| compound | system | functional | remark | result |
|---|---|---|---|---|
| freestanding (111)-oriented HfO2 thin film 2 cation layers thick, cut from the ferroelectric orthorhombic Pca2_1 phase | c is the polar axis, no adsorbates, in-plane lattice allowed to relax, areas and surface polarity labels refer to the as-cut slab | PBEsol on r2SCAN+rVV10 geometries | not checked against measurements; the film left that phase as it relaxed, and what it became depends on the search | surface excess energy per unit area relative to the parent crystal, averaged over both sides 0.887 J m-2; total energy relative to the bulk m-phase (P21/c) 681.5 meV per cation; vacuum level difference between the polar faces (positive minus negative) 0.00 eV |
| freestanding (111)-oriented Hf0.5Zr0.5O2 thin film 5 cation layers thick, cut from the ferroelectric orthorhombic Pca2_1 phase | Ps along c, interleaved Hf and Zr atomic layers, double-sided H2O adsorption, 3 per side per 45 Å² cell | LDA on r2SCAN+rVV10 geometries | not checked against measurements; includes the effect of the field from its faces' net charge | slab energy in excess of the bulk crystal and free H2O at 0 K, divided by the total area of both surfaces -0.191 J m-2; relative energy ΔE taking the bulk m-phase (P21/c) and isolated H2O at 0 K as zero -10.7 meV per cation |
| a free-standing (111) film of 5 cation layers cut from polar orthorhombic (Pca21) ZrO2 | polar axis c, with 4 HF taken up on each face per 46 Å² cell | LDA on r2SCAN+rVV10 geometries | not checked against measurements; includes the effect of the field from its faces' net charge | slab energy in excess of the bulk crystal and free HF at 0 K, divided by the total area of both surfaces -1.063 J m-2; relative energy ΔE taking the bulk m-phase (P21/c) and isolated HF at 0 K as zero -263.5 meV per cation; average adsorption energy E_ads per HF molecule, referenced to the clean slab (negative if favourable) -1.854 eV |